DFT results

Q: What does HSE06 give for substitutional B next to Mn in an interstitial position in Si (charge 0, spin 2, about Cs symmetry, nucleus: Si with 4 Si at 2.35 to 2.47 Å and 1 Mn at 2.41 Å, 2.41 Å from the atom with the most spin) (remark: the isotropic part lacks core polarization)?
A: The isotropic ²⁹Si hyperfine coupling a is 12.7 MHz and the axial ²⁹Si hyperfine coupling b (A∥ = a + 2b) is 1.60 MHz.

Task: estimate the DD-PBE0 on HSE06 geometries result for a Cl-on-C substitution next to a missing Si atom in 4H-SiC (4H polytype, charge 0, spin 1/2, on the hexagonal site of C and the quasi-cubic site of Si, about C1 symmetry, nucleus: Si with 4 C at 1.83 to 1.90 Å, 1.83 Å from the atom with the most spin) (remark: the isotropic part lacks core polarization).
Answer: isotropic ²⁹Si hyperfine coupling a 29.1 MHz and axial ²⁹Si hyperfine coupling b (A∥ = a + 2b) 0.80 MHz

Task: estimate the HSE06 result for an Al-on-Si substitution in beta-Si3N4 (charge 0, spin 1/2, about Cs symmetry, nucleus: Si with 4 N at 1.73 to 1.74 Å, 4.25 Å from the atom with the most spin, mean of 2 alike) (remark: the isotropic part lacks core polarization).
Answer: isotropic ²⁹Si hyperfine coupling a 1.43 MHz and axial ²⁹Si hyperfine coupling b (A∥ = a + 2b) -0.16 MHz